Within r²SCAN+rVV10, Sr3Sb2Te2S4 [R-3m] is found to have a volume of 28.6 Å³/atom.
H6 K1 Ru1 Y1 [F-43m] was studied in r²SCAN, where its volume equals 10.7 Å³/atom.
Within r²SCAN, epsilon-iron monosilicide is found to have a volume of 11.0 Å³/atom.
Pr2Ni12Ge7 [P-6] was studied in r²SCAN, where its volume equals 13.9 Å³/atom.
Within r²SCAN, Al4 Cd1 Sb4 Te1 [R3m] is found to have a volume of 30.5 Å³/atom.
La1 Mo1 O4 [C2/c] was studied in r²SCAN, where its volume equals 13.8 Å³/atom.
Ca7 F48 Ga1 Nb8 [P-1] was studied in r²SCAN, where its volume equals 18.5 Å³/atom.
As23 Cd12 Co1 [P1] was studied in r²SCAN+rVV10, where its volume equals 24.7 Å³/atom.
Within r²SCAN+rVV10, Br2 Cl1 Cr1 [C2/m] is found to have a volume of 25.4 Å³/atom.
Within r²SCAN, Ba2TiVS6 [P-3m1] is found to have a volume of 22.6 Å³/atom.
Within r²SCAN, Mn3 Sc2 Si1 [P6_3/mmc] (without spin polarization) is found to have a volume of 13.9 Å³/atom.
Ag1 Na5 O4 [C2/m] was studied in r²SCAN, where its volume equals 14.6 Å³/atom.